formula, symmetry, case, method, remark, energy change of the overall reaction per etched atom [eV]
ZrF4 in its bulk form, C2/c, etch reaction ZrF4(s) + 2 Hacac(g) → ZrF2(acac)2(g) + 2 HF(g), r2SCAN+rVV10, -, 2.16
a-Al2O3 with an areal fluorine density of 7.2×10¹⁴ cm⁻², -, "reaction Al* + 3 F* + 2 HCl(g) → Al vacancy + AlFCl2(g) + 2 HF(g) at a top Al atom (originally bonded to 2 O and 2 F), 1.11 nm² slab cell", rev-vdW-DF2//r2SCAN+rVV10, "r2SCAN+rVV10 missed its lab check on which materials etch; one patch of a glass that a learned potential made; the surface is metastable, as it has a lower form", 3.24
NiCl2(10-14) surface, -, "reaction Ni* + 2 Cl* + SMe2(g) → Ni vacancy + NiCl2(SMe2)(g) at a top Ni atom (originally bonded to 5 Cl), 1.44 nm² slab cell", r2SCAN+rVV10, not checked against measurements, 2.15
a-HfO2 with an areal fluorine density of 6.7×10¹⁴ cm⁻², -, "reaction Hf* + 4 F* + NH3(g) → Hf vacancy + HfF4(NH3)(g) at a top Hf atom (originally bonded to 5 F and 1 O), 1.19 nm² slab cell", RPBE//r2SCAN+rVV10, "not checked against measurements; one patch of a glass that a learned potential made; the surface is metastable, as it has a lower form", 0.78
clean In2O3(111) surface of the bixbyite phase, -, "reaction In* + 3 CH3COOH(g) → In vacancy holding 3 H + In(CH3COO)3(g) at a top In atom (originally bonded to 5 O), 1.78 nm² slab cell", ωB97M-V//r2SCAN+rVV10, r2SCAN+rVV10 missed its lab check on which materials etch, -0.91
"α-AlF3(01-12), 5c site", -, "reaction Al* + 3 F* + 2 HCOOH(g) → Al vacancy + AlF(HCOO)2(g) + 2 HF(g) at a top Al atom (originally bonded to 5 F), 1.92 nm² slab cell", HSE06-D3(BJ)//r2SCAN+rVV10, r2SCAN+rVV10 missed its lab check on which materials etch, 5.01
non-crystalline HfF4, -, "reaction Hf* + 4 F* + HNMe2(g) → Hf vacancy + HfF3(NMe2)(g) + HF(g) at a top Hf atom (originally bonded to 6 F), 1.39 nm² slab cell", rev-vdW-DF2//r2SCAN+rVV10, r2SCAN+rVV10 missed its lab check on which materials etch; one site of one small amorphous model, 3.28
β-ZrF4(100), -, "reaction Zr* + 4 F* + NH3(g) → Zr vacancy + ZrF4(NH3)(g) at a top Zr atom (originally bonded to 6 F), 1.54 nm² cell", RPBE//r2SCAN+rVV10, not checked against measurements, -0.03
bulk InF3, R-3c, etch reaction InF3(s) + 3 CH4(g) → In(CH3)3(g) + 3 HF(g), HSE06-D3(BJ)//r2SCAN+rVV10, only r2SCAN+rVV10 has a lab check's verdict, 5.63
LaF3(0001) surface, -, "reaction La* + 3 F* + HCl(g) → La vacancy + LaF2Cl(g) + HF(g) at a top La atom (originally bonded to 9 F), 1.33 nm² slab cell", r2SCAN+rVV10, this method missed its lab check on which materials etch, 6.30
bulk YF3, Pnma, etch reaction YF3(s) + 2 HNMe2(g) → YF(NMe2)2(g) + 2 HF(g), r2SCAN+rVV10, -, 7.67
amorphous GaF3, -, "reaction Ga* + 3 F* + 2 HCl(g) → Ga vacancy + GaFCl2(g) + 2 HF(g) at a top Ga atom (originally bonded to 5 F), 1.39 nm² cell", RPBE//r2SCAN+rVV10, r2SCAN+rVV10 missed its lab check on which materials etch; one site of one small amorphous model, 0.93